DFT results

## Co3Ir3W2 (space group P-6m2)
DFT-r2SCAN results
density: 17.44 g/cm³
mean distance to the nearest neighbour: 2.634 Å
lattice constant a: 5.375 Å
lattice constant c: 4.266 Å
mean distance from the W site to its 12 nearest neighbours: 2.664 Å